Formula, Space group, Case, Theory, Remark, Result
SbTaO4, Cmc21, -, SevenNet-0+D3(BJ) (machine-learned potential), -, shear modulus (Hill average) 37.36 GPa; Young's modulus (Hill average) 96.68 GPa; Poisson's ratio (Hill average) 0.294; longitudinal speed of sound in a polycrystal 4.170 km/s; transverse speed of sound in a polycrystal 2.253 km/s; elastic Debye temperature 312.2 K
Hf2Ta3Pt, R-3m, -, PET-OMat-S (machine-learned potential), -, formation energy -0.33 eV per atom
Ga2NP, R3m, -, GGA-PBEsol, without LO-TO splitting, highest zone-center phonon frequency 618 cm⁻¹
Hf2PdCu, P4/mmm, -, WC, -, density of states within about 0.2 eV of the Fermi level 0.903 states/eV per atom; mean Fermi velocity 3.395 10⁵ m/s
CuGa2AsS2, I-4m2, -, HSE, -, calculated band gap 1.14 eV
Pt7Ni, Fm-3m, (001) in-plane biaxial strain of +1%, MEAM (force field), -, lowest optical phonon at the zone centre (negative if imaginary) 79.89 cm⁻¹
K2ThAu2Te4, C2/m, -, r²SCAN, doubtful, static dielectric constant 12.5
tantalum diphosphide (TaP2), Immm, -, PET-OMat-S (machine-learned potential), -, volume 16.1 Å³ per atom
Sc2SiGeO7, Cm, -, HSE, -, calculated smallest direct gap 6.629 eV
Ag2Au3Zn, P4/mmm, -, HSE, -, formation energy -0.13 eV per atom
tetragonal TiIr, -, -, AM05, -, formation energy -0.83 eV per atom
AgCu2SiS4, I-42m, -, PET-MAD-S 1.6 (machine-learned potential), without LO-TO splitting, highest zone-center phonon frequency 461 cm⁻¹
KNaMg2As2, P4mm, -, DFT-LDA, doubtful, hole mass (harmonic mean over directions) 0.300 m_e
Sr4NiPtCu2P4, Imm2, (001) in-plane biaxial strain of +2%, DFT-LDA, doubtful, density of states within about 0.4 eV of the Fermi level 0.331 states/eV per atom
Hf5AlC2, P-6m2, -, GGA-PBEsol, -, resistivity at 300 K 35.0 μΩ cm
ordered Al0.5Ga0.5Te, Cm, -, DFT-LDA, -, mean electron effective mass 0.24 electron masses
Cd2HgZnSeS3, Pmm2, -, GGA-PBEsol, doubtful, mean electronic relative permittivity 7.945; long-wavelength refractive index (mean over directions) 2.819
D019 Fe3Ga, P63/mmc, +1.6% uniaxial strain along [0001], HSE, -, net magnetic moment 2.17 μB per atom
MoCu2, I4/mmm, in the unit cell of NbCu2, HISS+SOC, -, calculated band gap 0.00 eV
tricopper silicide (Cu3Si), P4/mmm, -, GGA-PBEsol, -, density of states within about 0.4 eV of the Fermi level 0.297 states/eV per atom
MnIr, Pmma, -, DFT-LDA, -, density of states within about 0.4 eV of the Fermi level 0.880 states/eV per atom; largest spin moment on one atom 1.080 μB
SrGa2H2, P-3m1, -, GGA-PBEsol, -, bulk modulus 51 GPa
NbMoSeTe3, P3m1, -, DFT-LDA, -, net magnetic moment 0.00 μB per atom
BaSbAsO6, P312, -, HSE, -, volume 14.6 Å³ per atom
TaMoSi2P2, P4mm, -, PET-OMAD-S (machine-learned potential), -, elastic constant C44 95.99 GPa; Poisson's ratio (Hill average) 0.263; longitudinal speed of sound in a polycrystal 6.526 km/s; transverse speed of sound in a polycrystal 3.702 km/s; elastic Debye temperature 504.4 K
RbKNaP, F-43m, -, DFT-LDA, -, shear modulus (Hill average) 9.51 GPa; Young's modulus (Hill average) 25.36 GPa; elastic constant C11 40.92 GPa; elastic constant C12 17.47 GPa; elastic constant C44 8.27 GPa
TlGaF4, P4/mmm, -, PET-MAD-S 1.6 (machine-learned potential), -, volume 15.2 Å³ per atom
CsKH2S2, Pm, (100) in-plane biaxial strain of +2%, GGA-PBEsol, -, lowest optical phonon at the zone centre (negative if imaginary) 39.20 cm⁻¹; mean electronic relative permittivity 2.962; long-wavelength refractive index (mean over directions) 1.721
Sr4IrAu, P4/mmm, -, r²SCAN, -, volume 33.8 Å³ per atom
KAuSe, Cmcm, -, r²SCAN, -, formation energy -0.85 eV per atom
WCo3Si4, R3, -, HSE, -, density of states within about 0.2 eV of the Fermi level 0.270 states/eV per atom; shear modulus (Hill average) 109.0 GPa; Young's modulus (Hill average) 280.3 GPa; elastic constant C11 362.1 GPa; elastic constant C12 128.5 GPa; elastic constant C13 144.3 GPa
Au3InBi2, I4/mmm, -, OFR2, -, volume 24.1 Å³ per atom